| Compound | Case | Method | Remark | ΔΔE_ads vs. clean surface (positive = weaker binding) [eV] |
|---|---|---|---|---|
| MoCl5 adsorbed on the Mo(321) surface precovered with 5.4 × 10^14 Si atoms/cm² | surface cell area 1.11 nm² | RPBE//rev-vdW-DF2 | the same calculation in rev-vdW-DF2 missed its lab check on clean surfaces; an adsorbed state may be short-lived; it may split as it lands; the clean surface was searched harder than the layer | 2.37 |
| (CH3)2NNH2 on Cp-precovered Rh(111) (1.9 Cp/nm²) | surface cell area 1.57 nm² | RPBE//rev-vdW-DF2 | the same calculation in rev-vdW-DF2 missed its lab check on clean surfaces; the clean surface's cell may differ in width | 0.51 |
| atomic H adsorbed on Ru(10-15) precovered with 2.4 PhEt per nm² | 1.69 nm² cell, PhEt: ethylbenzene | RPBE//rev-vdW-DF2 | the same calculation in rev-vdW-DF2 missed its lab check on clean surfaces; the clean surface's cell may differ in width | -0.16 |
| H2O on Cp-precovered Ir(211) (1.6 Cp/nm²) | surface cell area 1.82 nm² | r2SCAN+rVV10//rev-vdW-DF2 | the same calculation in rev-vdW-DF2 missed its lab check on clean surfaces; the clean surface's cell may differ in width | 0.10 |
| SiH3N(CH3)2 adsorbed on Si-terminated tetragonal MoSi2(112) precovered with 2.4 (CH3)3CN per nm² | 1.65 nm² cell | RPBE//rev-vdW-DF2 | the same calculation in rev-vdW-DF2 missed its lab check on clean surfaces; the clean surface's cell may differ in width; it binds differently on the clean surface | 0.46 |
| Ni(iPr-amd)2 adsorbed on Ni/Si-terminated NiSi(111) precovered with 3.9 Cl per nm² | 1.54 nm² cell, iPr-amd: N,N'-diisopropylacetamidinate | r2SCAN+rVV10//rev-vdW-DF2 | the same calculation in rev-vdW-DF2 missed its lab check on clean surfaces; the surface itself rearranges; the layer rearranges into a higher form than its reference, and a lower one may exist; an adsorbed state may be short-lived; the search may have missed a lower arrangement of the layer; it binds differently on the clean surface | 1.32 |
| WBr5 adsorbed on Si-terminated tetragonal WSi2(112) precovered with 5.6 I per nm² | 1.24 nm² cell | RPBE//rev-vdW-DF2 | the same calculation in rev-vdW-DF2 missed its lab check on clean surfaces; the surface itself rearranges; the layer has a lower arrangement that the search missed; may include a further rebuilding of the surface; it binds differently on the clean surface | 2.07 |
| SiH3 adsorbed on Si-terminated IrSi(011) (axes b < a < c) precovered with 8.9 CH3 per nm² | 1.57 nm² cell | RPBE//rev-vdW-DF2 | the same calculation in rev-vdW-DF2 missed its lab check on clean surfaces; an adsorbed state may be short-lived; the layer has a lower arrangement that the search missed | 1.14 |
| SiH3Cl on Si-terminated TaSi2(10-12) with 6.5 I atoms per nm² preadsorbed | surface cell area 1.53 nm² | rev-vdW-DF2 | this method missed its lab check on clean surfaces; the surface itself rearranges; an adsorbed state may be short-lived; it may split as it lands; it binds differently on the clean surface | 0.71 |
| SiH3CH3 adsorbed on the Br-precovered Si-terminated C54-TiSi2(111) surface (8.8 Br/nm²) | surface cell area 1.36 nm² | rev-vdW-DF2 | this method missed its lab check on clean surfaces; the surface itself rearranges; an adsorbed state may be short-lived; the layer has a lower arrangement that the search missed; the search may have missed a lower arrangement of the layer; may include a further rebuilding of the surface; the layer is metastable; it binds differently on the clean surface | 0.16 |